Calculated properties

crystal & space group & method & result \\
\hline
RhGdI & P-3m1 & r²SCAN+rVV10 & intraband plasma frequency 0.71 eV; square root of the mean-square Fermi velocity 2.12 ×10⁵ m/s; electrical resistivity times electron MFP 288 ×10⁻¹⁶ Ω m²; minimum plasma frequency 0.69 eV; largest principal value of ω$_{p}$ 0.73 eV; best-axis ρλ 246 ×10⁻¹⁶ Ω m² \\
NiPt5 & Cmmm & r2SCAN meta-GGA & largest local spin moment inside an integration sphere 1.20 Bohr magnetons \\
Sn$_{4}$Au$_{2}$Ir & C2/m & r2SCAN meta-GGA & imaginary part of the dielectric constant due to interband transitions at 0.5 eV 71; imaginary part of the dielectric constant due to interband transitions at 0.75 eV 58; imaginary part of the dielectric constant due to interband transitions at 1 eV 34; imaginary part of the dielectric constant due to interband transitions at 1.25 eV 29; imaginary part of the dielectric constant due to interband transitions at 1.5 eV 27; imaginary part of the dielectric constant due to interband transitions at 2 eV 22 \\
Cu3GeSe4 & I-42m & r2SCAN meta-GGA & product of resistivity and electron mean free path along the least favourable axis 23.7 ×10⁻¹⁶ Ω m² \\